Calculated properties

Formula; Space group; Case; Functional; Remark; Result
thortveitite-type Sc2Si2O7; -; -; HSE06; -; "hole Fermi surface complexity factor (HSE06) 2.0; smallest eigenvalue of the HSE06 hole effective mass tensor 1.83 mₑ; HSE06 hole effective mass along the heaviest direction 6.69 mₑ; HSE06 minimum direct VB1–VB2 splitting near the VBM 0.04 eV; assured N_v*K* for holes (HSE06) 1.1; assured HSE06 hole DOS effective mass 3.48 mₑ"
GeMoN4; R3m; -; HSE06; -; "hole Fermi surface complexity factor (HSE06) 3.6; smallest eigenvalue of the HSE06 hole effective mass tensor 0.45 mₑ; HSE06 hole effective mass along the heaviest direction 0.67 mₑ; HSE06 minimum direct VB1–VB2 splitting near the VBM 1.27 eV; assured N_v*K* for holes (HSE06) 3.2; assured HSE06 hole DOS effective mass 1.22 mₑ"
Cs-Ag compound CsAg; Fm-3m; -; HSE06; -; "hole Fermi surface complexity factor (HSE06) 8.4; smallest eigenvalue of the HSE06 hole effective mass tensor 0.42 mₑ; HSE06 hole effective mass along the heaviest direction 0.42 mₑ; assured N_v*K* for holes (HSE06) 8.4; assured HSE06 hole DOS effective mass 1.75 mₑ"
K6NaMg7H8F13; P4mm; -; HSE06; -; "hole Fermi surface complexity factor (HSE06) 1.1; smallest eigenvalue of the HSE06 hole effective mass tensor 0.62 mₑ; HSE06 minimum direct VB1–VB2 splitting near the VBM 0.22 eV; assured N_v*K* for holes (HSE06) 1.1; assured HSE06 hole DOS effective mass 0.96 mₑ"
MnAlSi (manganese aluminum silicide); Fdd2; -; HSE06; without spin-orbit coupling; "hole Fermi surface complexity factor (HSE06) 2.7; smallest eigenvalue of the HSE06 hole effective mass tensor 0.34 mₑ; HSE06 hole effective mass along the heaviest direction 1.28 mₑ; HSE06 minimum direct VB1–VB2 splitting near the VBM 0.86 eV; assured N_v*K* for holes (HSE06) 2.7; assured HSE06 hole DOS effective mass 0.88 mₑ"
ZrNH; P21/m; -; HSE06; -; "hole Fermi surface complexity factor (HSE06) 1.5; smallest eigenvalue of the HSE06 hole effective mass tensor 0.24 mₑ; HSE06 hole effective mass along the heaviest direction 1.64 mₑ; HSE06 minimum direct VB1–VB2 splitting near the VBM 2.86 eV; assured N_v*K* for holes (HSE06) 1.5; assured HSE06 hole DOS effective mass 0.59 mₑ"
Sr3AgHBrF3; Imm2; -; HSE06; -; "hole Fermi surface complexity factor (HSE06) 2.9; smallest eigenvalue of the HSE06 hole effective mass tensor 0.49 mₑ; assured N_v*K* for holes (HSE06) 2.9; assured HSE06 hole DOS effective mass 1.51 mₑ"
WAs2Te2; R3m; -; HSE06; -; "hole Fermi surface complexity factor (HSE06) 1.4; smallest eigenvalue of the HSE06 hole effective mass tensor 0.67 mₑ; HSE06 hole effective mass along the heaviest direction 0.95 mₑ; HSE06 minimum direct VB1–VB2 splitting near the VBM 0.86 eV; assured N_v*K* for holes (HSE06) 1.0; assured HSE06 hole DOS effective mass 0.83 mₑ"
Zn3InPTe3; R3m; carriers: both; HSE06; -; "hole Fermi surface complexity factor (HSE06) 1.3; assured N_v*K* for holes (HSE06) 1.3; HSE06 minimum direct VB1–VB2 splitting near the VBM 0.10 eV; HSE06 mean effective mass m* of the heavier charge carrier 0.39 mₑ"
MgGeAs2; I-42d; -; HSE06; -; "hole Fermi surface complexity factor (HSE06) 0.9; smallest eigenvalue of the HSE06 hole effective mass tensor 0.21 mₑ; HSE06 hole effective mass along the heaviest direction 0.48 mₑ; HSE06 minimum direct VB1–VB2 splitting near the VBM 0.13 eV; assured N_v*K* for holes (HSE06) 0.9; assured HSE06 hole DOS effective mass 0.31 mₑ"
Ca2BeH2F4; I-42m; -; HSE06; -; "hole Fermi surface complexity factor (HSE06) 1.5; smallest eigenvalue of the HSE06 hole effective mass tensor 1.32 mₑ; HSE06 hole effective mass along the heaviest direction 20.74 mₑ; HSE06 minimum direct VB1–VB2 splitting near the VBM 2.35 eV; assured N_v*K* for holes (HSE06) 1.5; assured HSE06 hole DOS effective mass 2.25 mₑ"
Be2(NH3)B4N4F4; R3; -; HSE06; -; "hole Fermi surface complexity factor (HSE06) 7.1; smallest eigenvalue of the HSE06 hole effective mass tensor 0.64 mₑ; HSE06 minimum direct VB1–VB2 splitting near the VBM 2.56 eV; assured N_v*K* for holes (HSE06) 7.1; assured HSE06 hole DOS effective mass 3.53 mₑ"